Simulation summary

formula  symmetry  case  functional  remark  result
β-Si3N4(0001) with 6.0 OH and 6.0 NH per nm²  -  reaction O-H* + MoO2Br2 → O-MoOBr2(OH)*, 1.50 nm² cell  rev-vdW-DF2//r²SCAN+rVV10  r2SCAN+rVV10 missed its lab check on barriers; a lower path may exist; the slab has a lower form  barrier height measured from the adsorbed state 1.33 eV; transition-state energy referenced to the reactants at infinite separation 0.69 eV
amorphous SiO2 with 4.1 Si-CH3 per nm²  -  band of the rock of CH3 bonded to Si (the lower in wavenumber of 2 such; 2 modes per cell), in-plane cell area of 1.5 nm²  PBEsol  such values missed their lab check in r2SCAN+rVV10; one small patch, and a learned potential made the glass  intensity-weighted average harmonic wavenumber 701 1/cm
Cu_1 on monolayer WSe2  -  -  rev-vdW-DF2  the same calculation in r2SCAN+rVV10 missed its lab check on metal adatoms  adatom adsorption energy, E_ads = E(slab+atom) − E(slab) − E(atom) -1.009 eV
the gas-phase ion-pair formation e⁻ + GaMe2(OSiMe3) → GaMe2⁺ + OSiMe3⁻ + e⁻  -  -  B2GP-PLYP-D3(BJ)//ωB97X-D3(BJ)  not checked against measurements  thermochemical threshold Eth(0 K) 7.90 eV
dissociation of adsorbed cyclo[CCCH2CH2CCHCH2CH] into cyclo[CCCH2CHCCHCH2CH]* and H* on Ir(111)  -  -  rev-vdW-DF2  this method missed its lab check  transition-state energy relative to the adsorbed reactant 0.71 eV
monoclinic HfO2  P2_1/c  C interstitial defect (C_i), charge -1, spin 1/2, about C1 symmetry, nucleus: Hf with 7 O at 2.05 to 2.24 Å, 4.79 Å from the atom with the most spin  DD-PBE0 on HSE06 geometries  this charge is never the stable one; the isotropic part lacks core polarization  ¹⁷⁷Hf Fermi contact hyperfine interaction 10.4 MHz; axial part (A∥ − A_iso)/2 of the ¹⁷⁷Hf hyperfine tensor 0.88 MHz
amorphous In-Ga oxide (In:Ga = 3:1)  -  H atom (neighbours Ga at 1.61 Å (which has 3 O), In at 1.87 Å (4 O); nearest O at 2.70 and 2.80 Å) at an O vacancy holding two H (charge +2; as one H on metal and a hydroxyl; the missing O was bonded to 1 In and 2 Ga; nearest metals In at 1.8 Å, Ga at 1.8 Å, Ga at 2.7 Å, Ga at 2.9 Å and Ga at 3.5 Å)  HSE06 on r²SCAN geometries  such values missed their lab check, which had only other elements; a learned potential made the glass  ²H C_Q 0.101 MHz; quadrupolar asymmetry 0.14
boron–scandium pair on the aluminum sublattice at the 180-degree (11-20) domain wall in wurtzite-type AlN  -  armchair IDB, q = 0, defect sites (0.333, 0.667, 0) and (-0.667, -0.333, 0) in the nonpolar reference cell, 1 complex per 107 Å² of boundary  r²SCAN+rVV10  -  shortest Sc bond length in the preferred domain 2.03 Å; Bader charge on Sc in the energetically favored domain 1.88 e
bare GaN (10-10) substrate  -  Cl atom (bonded to Ga of the surface) of reacted BCl3 (split into BCl2 (on N) and Cl (on Ga)), adsorption density 1.01 nm⁻²  r²SCAN ΔSCF on r²SCAN+rVV10 geometries  its lab check passed, but had no case like this; other products may be lower  Cl 2p3/2 core-electron binding energy (CEBE) from the adsorbate-free substrate's vacuum level on a scale anchored to one measured line 202.88 eV
carbon-doped oxide (SiCOH) with two CH3 for every three Si (amorphous Si27C18O45H54 model)  -  reaction Si-O + HCl → Si-Cl + H-O of one molecule with one Si-O bond, at a typical Si–O–Si linkage of 150°, breaking bond 1.62 Å, target Si bonded to 3 O and 1 C, leaving O to 2 Si  r²SCAN+rVV10  this method missed its lab check on reaction energies; the glass is a bond-switching model  energy of reaction from the separated gas molecule and glass, negative when energetically favored 0.49 eV
Ru₂Al₃  I4/mmm, #139  fluorine displaced off-center from the ruthenium lattice site  RPBE  not checked against measurements  defect formation energy relative to the lowest-energy F site at the Ru-rich limit where a native defect becomes spontaneous 0.23 eV; defect formation energy relative to the lowest-energy F site at the Al-rich limit where a native defect becomes spontaneous 0.00 eV; defect formation energy relative to the lowest-energy F site, with chemical potentials halfway between their extremes 0.00 eV
Si(111), with one Cl on each top Si atom  -  recoil ejection of SiCl from the surface, kick along the outward normal to the group SiCl as a whole, which has 3 Si-Si bonds to the surface and whose Si lies 2.06 Å below the highest atom, 1.15 nm² cell at 0 K  r²SCAN molecular dynamics  not checked against measurements  estimated asymptotic outward kinetic energy of SiCl for an initial recoil energy of 8.435 eV 0.06 eV; estimated asymptotic outward kinetic energy of SiCl for an initial recoil energy of 8.899 eV 0.63 eV
the gas-phase reaction Zr(N(CH3)2)4 + SiH3OH → Zr(N(CH3)2)3(OSiH3) + HN(CH3)2  -  second reactant: a molecular model of a lone silanol, in its smallest model; surface modeled: silica  ωB97X-D3(BJ)  -  reacting Zr-N bond length in reactant 1 2.05 Å; first-reactant Mayer bond order for the Zr–N bond that undergoes reaction 0.90; Hirshfeld charge of Zr in the first reactant 0.67 e; length of the hydrogen–oxygen bond that reacts in the second reactant 0.96 Å; MBO(H–O) for the reacting bond in the second reactant 0.94
ZnInGaO4  R3m  Ca on Zn's site, ordered model, neutral, averaged over directions  PBEsol (partly with r²SCAN force constants) + T-matrix and Boltzmann transport  the same calculation in r2SCAN missed its lab check; the real, disordered material conducts heat much less well  phonon thermal conductivity at 300 K and a defect density of 1 × 10¹⁷ cm⁻³ 23.2 W m⁻¹ K⁻¹; 300 K lattice thermal conductivity at a defect density of 1E18 cm-3 23.2 W m⁻¹ K⁻¹; lattice thermal conductivity at 300 K for a defect concentration of 1 × 10¹⁹ cm⁻³ 23.0 W m⁻¹ K⁻¹; κph (T = 300 K, N_def = 1 × 10²⁰ cm⁻³) 21.1 W m⁻¹ K⁻¹; κph (T = 300 K, n_def = 1 × 10²¹ cm⁻³) 14.1 W m⁻¹ K⁻¹
wurtzite AlN  P6_3mc  substitutional Ge on the N site (GeN), spin state with total moment 1 μB for defect charge 0 and 0 μB for defect charge -1  HISS  such barriers missed their lab check, and real ones can be far lower  classical electron capture barrier at charge 0 from the configuration coordinate diagram 2.03 eV; nonradiative electron capture barrier in the Marcus approximation, charge state 0 before capture 1.99 eV; Marcus hole-capture barrier, q = -1 2.34 eV
oxygen vacancy (V_O) close to the interface between amorphous Hf0.5Zr0.5O2 and amorphous SiO2  -  z = 0.3 Å into a-Hf0.5Zr0.5O2 (z = 0 at interface 1), bonding neighbors: 1 Si, 1 Zr  HISS  one site in one model; a lower structure may be missing; the same calculation in HSE06 missed its lab check  effective correlation energy U for defect charge q = +1 -1.59 eV
N_2O≡Si dangling bond near the Si(001)/Si4O5N2 interface  -  1.9 Å into the amorphous Si4O5N2 from interface 1, total charge 0, reaction: Si-H + H2O → Si-OH + H2  r²SCAN+rVV10  one path at one site in one model; not checked against measurements  ΔEIS relative to a lone neutral passivated DB and H2O gas -0.57 eV; energy at the top of the reaction barrier, taking the isolated uncharged passivated site plus H2O in vacuum as zero 1.24 eV; energy of the final state with respect to the neutral passivated site alone and a free H2O molecule -1.17 eV
C  Fd-3m  interstitial H, neutral, 1 unpaired electron, 1e20 defects/cm³  HSE06 (partly with r²SCAN force constants) + T-matrix and Boltzmann transport  the same calculation in r2SCAN missed its lab check; leaves out scattering by the defect's spin or reorientation; from a small supercell, whose images affect the defect strongly  lattice thermal conductivity at 300 K with defect scattering from force-constant changes only (defect mass neglected) 1400 W m⁻¹ K⁻¹
gas-phase electron-impact dissociative ionization AlH2(NCO) + e⁻ → NCO⁺ + AlH2 + 2e⁻  -  -  ωB97M-V//ωB97X-D3(BJ)  not checked against measurements  thermochemical threshold Eth(0 K) 17.05 eV
bare amorphous Al2O3  -  -  r²SCAN ΔSCF on r²SCAN+rVV10 geometries  one small patch, and a learned potential made the glass  O 1s core-level binding energy of an interior atom about 4 Å below the surface (relative to vacuum, calibrated against one experimental peak) 536.87 eV
(11-24)[1-100] STGB in hcp Re  -  -  RPBE  not checked against measurements  work of separation into two free surfaces 4.87 J/m2
reaction Ni(CH2CHCH2)2(g) → Ni(s) + CH3CHCH2(g) + CH2CCH2(g)  -  -  RPBE//rev-vdW-DF2  this method missed its lab check, putting depositions too far uphill  reaction energy from total electronic energies 0.12 eV; ΔG_rxn (200 °C, each gas at 1 bar) -0.79 eV; ΔG_rxn (300 °C, each gas at 1 bar) -0.96 eV; ΔG_rxn (400 °C, each gas at 1 bar) -1.14 eV
reaction RuCp2* → Ru(Cp)* + (Cp)* on Ru(0001) precovered with 3.8 NH per nm²  -  in-plane cell area 1.59 nm²  harmonic transition-state theory on RPBE//rev-vdW-DF2  the saddle is mainly another motion than the bond's breaking; may be too fast, as any rise to the separated fragments isn't counted  decadic logarithm of the reactive sticking coefficient at 300 °C in the absence of blocking by the layer -25.8
a shorted capacitor of polar (Pca21) Hf0.5Zr0.5O2 (001) between O-ended RuO2(100) electrodes  -  4 cation planes thick, ordered alloy, rutile RuO2 strained to fit the film, abrupt single-domain model, polarization counted from cubic fluorite, polarity named as it started, at the interface that the polarization points away from  r²SCAN+rVV10  not checked against measurements; the film distorted out of its phase; the film reconstructed here  vertical distance between the outermost film cations and the electrode's surface plane 1.64 Å; buckling of the first electrode layer 0.38 Å; Q_Bader/A of the electrode's nearer half -1.30 e/nm²; avg. Bader charge, outermost film O -1.10 e; furthest extent of the film's oxygen beyond its last cation layer towards the electrode 1.40 Å